DFT results

Compound	Space group	System	Method	Remark	Result	experiment
NbS2H	-	sheet, two layers, parallel, S over H	r2SCAN+D3(BJ)	-	conduction band minimum below the vacuum level 4.34 eV	-
NbSeSH	P3m1, #156	SL with (m, n) = (3, 3)	r2SCAN+D3(BJ)	-	volume 15.8 Å^3/atom	-
YLuH2ClI3	P3m1, #156	SL with (m, n) = (1, 1)	r2SCAN+D3(BJ)	-	E_f -1.66 eV per atom	-
CdSnSe	Cmme, #67	-	DFT (PBEsol)	-	R(589 nm) 67.85 %; refractive index n (λ = 589 nm) 3.861; extinction coefficient at 589 nm 4.941; refractive index n (λ = 193 nm) 0.731; extinction coefficient at 193 nm 1.579	-
Pd2Ga3	P-3m1, #164	-	r2SCAN meta-GGA	-	volume 16.2 Å^3/atom	-
ordered MnPd2Si0.5Ge0.5	C2/m, #12	SL with (m, n) = (2, 2)	MACE-MPA-0 (machine-learned potential)	-	E_f -0.40 eV per atom	-
A15 Cr3Si	-	-	r2SCAN meta-GGA	-	E_f -0.15 eV per atom	formation enthalpy = -33.7 kcal/mol, or -0.365 eV/atom (298 K)
ordered Fe3Si0.5Ge0.5	Pm-3, #200	SL with (m, n) = (1, 1)	r2SCAN meta-GGA	-	E_f -0.14 eV per atom	-
Ti3Sn	Pmmn, #59	-	MS-B86bl	doubtful: it includes the strain energy of another functional's geometry	E_f -0.34 eV per atom	-
NaCl-type HgS	-	-	r2SCAN meta-GGA	-	electronic density of states near the Fermi level (within about 0.4 eV) 0.395 states/eV per atom	-
SrCaPb	Pnma, #62	-	HSE06 hybrid DFT	-	calculated band gap E_g 0.65 eV	-
Ba2CoGe	R3m, #160	-	HSE06 hybrid DFT	-	electronic density of states near the Fermi level (within about 0.4 eV) 0.891 states/eV per atom	-
Hf3Zr3Ge2N	P31m, #157	SL with (m, n) = (1, 1)	DFT (PBEsol)	-	E_f -0.52 eV per atom	-
AlB2-type MoB2	-	-	rVV10	-	electronic density of states near the Fermi level (within about 0.4 eV) 0.496 states/eV per atom	-
FeCo4ZnGa2	P4/mmm	-	DFT-LDA	-	magnetocrystalline anisotropy energy density (positive for an easy axis) 0.059 MJ/m³; element-resolved orbital moment for the most magnetic element 0.051 μ_B; Poisson's ratio (Voigt–Reuss–Hill average) 0.316; polycrystalline longitudinal sound velocity 6.111 km s⁻¹; shear sound speed (polycrystalline) 3.167 km s⁻¹; Debye temperature from elastic constants 476.8 K	-
Co2NiAl	Fm-3m	-	DFT (PBEsol)	-	electronic density of states near the Fermi level (within about 0.4 eV) 1.110 states/eV per atom; spin polarization near E_F -56.40 %; largest on-site spin moment 0.977 μ_B	-